Calculated properties

At the DFT (PBEsol) level, the Pb_Sb defect in cerium antimonide in Fm-3m (site fraction 1/16) shows a lattice parameter along the a axis of 6.267 Å, an avg. dopant–NN distance (6 neighbors) of 3.155 Å and a volume change per atom of 0.144 %.